Computed values

Crystal, Symmetry, System, Method, Remark, Result
Rb3La2InS6, C2/m, -, r2SCAN+rVV10 shifted to the HSE06 gap, -, long-wavelength index of refraction 2.20; high-frequency dielectric constant 4.82; refractive index at 589 nm 2.32; long-wavelength Δn 0.118; birefringence Δn at 589 nm 0.168; Abbe number Vd 11
SmAuSb2, P4/nmm, -, r2SCAN+rVV10, -, ⟨ε2^inter⟩ (800–2500 nm) 21
MnAgKBr6, P312, -, r2SCAN+U+rVV10, -, effective mass of holes in the a–b plane 5.3 m_e
InZn4Sr2Si3, P-4m2, -, r2SCAN, "metallic, and in good metals electrons carry most of the heat", bulk/shear modulus ratio 1.70; longitudinal sound velocity 4.74 km s⁻¹; shear wave velocity 2.72 km s⁻¹; mean sound velocity vm 3.02 km s⁻¹; characteristic Debye temperature Θ 331 K; glass limit of κ_lat 0.77 W/mK
Zn2MgF6, P-31m, -, r2SCAN, -, bulk/shear modulus ratio 2.33; longitudinal sound velocity 6.09 km s⁻¹; shear wave velocity 3.18 km s⁻¹; mean sound velocity vm 3.56 km s⁻¹; characteristic Debye temperature Θ 475 K; glass limit of κ_lat 1.4 W/mK
Ga5PtBa2, Cmcm, -, r2SCAN, -, electron occupation of the 5p subshell per barium atom 5.9; occupied Ba 5p band center relative to the Fermi level -13.38 eV; electron occupation of the 5d subshell per platinum atom 9.2; occupied Pt 5d band center relative to the Fermi level -2.85 eV; electron occupation of the 4s subshell per gallium atom 1.3; occupied Ga 4s band center relative to the Fermi level -5.96 eV
AcNaK2Cl6, P2_1/c, -, r2SCAN+rVV10, -, mean atomic volume 30.0 A^3/atom
La3Ir2, P-3m1, 193Ir Mössbauer spectrum, r2SCAN, -, chemical isomer shift of Ir relative to iridium metal 3.08 mm/s